Computed values

Sr7Sc16TeSe32 (#2)
functional: HSEsol
ρ: 4.47 g/cc
energy relative to the most stable decomposition products: 55 meV atom⁻¹

Ni8HgCdZn5Al2 (#107)
functional: DFT-r2SCAN
average volume per atom: 13 Å³/atom

Sc5Zr10HgB28Bi (#156)
functional: DFT-r2SCAN
average volume per atom: 11 Å³/atom

Bi3Mn3O11 (Pn-3)
functional: DFT-r2SCAN
average volume per atom: 11 Å³/atom

InGa3Sb2As2 (#4)
functional: r2SCAN+rVV10
enthalpy of formation: -0.3 eV/atom

WMoS4 (#187)
functional: r2SCAN+rVV10
ρ: 6.25 g/cc
energy relative to the most stable decomposition products: 1 meV atom⁻¹

NaTiTa2N4 (R-3m)
functional: DFT-r2SCAN
calculated energy band gap: 0.0 eV

Sr2MnSbO6 (#87)
functional: r2SCAN+U
ρ: 5.95 g/cc
energy relative to the most stable decomposition products: -23 meV atom⁻¹

Ag2HgSnSe3S (#8), (110)-oriented surface
functional: r2SCAN+rVV10
semilocal EA: 5.32 eV
semi-local DFT ionization potential (IP): 5.44 eV

K2AgCu2SeS2 (Cmcm)
functional: r2SCAN+rVV10
enthalpy of formation: -0.6 eV/atom

TlRh15(BO3)16 (#148)
functional: B3LYP
average volume per atom: 9 Å³/atom

CaMg2Te3 (#194)
functional: a search for surface states (r2SCAN+rVV10)
remark: may differ on a face or cut of like energy
calculated energy range of the band gap covered by surface states: 0.32 eV
calculated energy by which filled surface states extend into the bandgap: 0.29 eV
calculated extent of unoccupied surface states into the band gap: 0.03 eV

PdSb2 (Pa-3)
functional: DFT-r2SCAN
magnetization M: 0.0 μB/atom

Pb2Y2O7 (Fd-3m)
functional: DFT-HSE06
average volume per atom: 14 Å³/atom

Cu16Al16GeTe16S15 (#1)
functional: B3LYP
average volume per atom: 24 Å³/atom

La3Y2Ge3 (#193), (11-22)-oriented surface
functional: DFT-r2SCAN
surface energy: 0.9 J m-2